Simulation summary

Calculations on the reaction [C11H19O2]* + RuO4 → [C11H19O2]O2RuO2* at a full inhibitor layer of 2,2,6,6-tetramethyl-3,5-heptanedione (enol) (bound by Hthd + NH2* → C11H19O2* + NH3; 1.7 per nm²) on a-Si₃N₄ with an areal density of 4.3 per nm² for NH₂ and 4.3 per nm² for NH (1.16 nm² periodic slab model) with optB88-vdW//r²SCAN+rVV10 (remark: not checked against measurements; its edge-sharing tetrahedra may be unusually reactive; one patch of a glass that a learned potential made; the slab has a lower form) yield an ETS relative to the separated reactants of 0.45 eV and an energy change of reaction from isolated reactants to adsorbed products of -0.49 eV.

Calculations on the reaction GeCl4 → GeCl3* + Cl* on amorphous Al2O3 with 7.2 OH per nm² (1.11 nm² cell) with optB88-vdW//r²SCAN+rVV10 (remark: r2SCAN+rVV10 missed its lab check on barriers; a lower path may exist; one patch of a glass that a learned potential made; the saddle may be that of another motion; the slab has a lower form) yield an ETS relative to the separated reactants of -0.04 eV.

Calculations on the reaction O-H* + TaCl5 → O-TaCl4* + HCl at a full inhibitor layer of (dimethylamino)trimethylsilane (bound by SiMe3(NMe2) + H* → SiC3H9* + C2H7N; 0.7 per nm²) on methylated a-SiO₂ representing SiOCH, with surface densities of 2.8 nm⁻² for Si-CH₃ and 1.4 nm⁻² for OH (1.45 nm² periodic slab model) with optB88-vdW//r²SCAN+rVV10 (remark: not checked against measurements; one patch of a glass that a learned potential made; the slab may have a lower form) yield an ETS relative to the separated reactants of 1.32 eV, an activation energy from the adsorbed state of 2.03 eV, a ΔETS = ETS(with inhibitor) − ETS(without inhibitor), best site on each surface of 1.76 eV, an energy change of reaction from isolated reactants to adsorbed products of -0.35 eV and an overall reaction energy, separated reactants to separated products of -0.04 eV.

Calculations on the reaction Hf(NMe2)4 → C8H23HfN4* + H* (by C-H scission; Hf(NMe2)4 = tetrakis(dimethylamido)hafnium) at a full inhibitor layer of bis(dimethylamino)dimethylsilane (bound by SiMe2(NMe2)2 → SiC4H12N* + C2H6N*; 1.3 per nm²) on clean (110) facet of W (1.48 nm² periodic slab model) with rev-vdW-DF2//r²SCAN+rVV10 (remark: not checked against measurements; an unconfirmed saddle; the inhibitors move aside, over an unknown barrier) yield an ETS relative to the separated reactants of 1.03 eV, an activation energy from the adsorbed state of 1.67 eV and a ΔETS = ETS(with inhibitor) − ETS(without inhibitor), best site on each surface of 4.07 eV.

Calculations on the reaction Hf(NMe2)4 → Hf(NMe2)3* + NMe2* (Hf(NMe2)4 = tetrakis(dimethylamido)hafnium) at a full inhibitor layer of methoxytrimethylsilane (bound by SiMe3(OMe) → SiC4H11O* + ½ H2; 2.5 per nm²) on bare Ru(0001) (1.57 nm² cell) with optB88-vdW//r²SCAN+rVV10 (remark: not checked against measurements; from a constrained structure, not a true saddle; the inhibitors move aside, over an unknown barrier) yield an ETS relative to the separated reactants of 0.47 eV, an activation energy from the adsorbed state of 1.36 eV and a ΔETS = ETS(with inhibitor) − ETS(without inhibitor), best site on each surface of 3.03 eV.

With rev-vdW-DF2//r²SCAN+rVV10, we obtain for the reaction O-Hf(C5H5)(NMe2)2* + O3 → O-Hf(C5H5)(NMe2)(NMeCH2-OOOH)* (oxidant's insertion; following O-H* + HfCp(NMe2)3 → O-Hf(C5H5)(NMe2)2* + HNMe2; the grafted Hf is bonded to two O of the surface) on hydroxylated monoclinic-phase HfO₂ (-111), OH site density 2.3 per nm² terminal plus 2.3 per nm² bridging (1.31 nm² simulation cell) (remark: not checked against measurements; a barrierless path may exist; a higher saddle may lie on the way; its electronic state is in doubt; one determinant describes ozone poorly) an ETS relative to separated reactants of -0.07 eV and an activation energy for the back reaction of 1.83 eV.